Calculated properties

MgAlScCd (I4/mmm) by PBEsol (remark: doubtful: the cell and its end members may not have kept one structure) → energy of mixing ΔE_mix (reference states: Mg2ScCd and Al2ScCd, both in space group I4/mmm) 30.37 meV/atom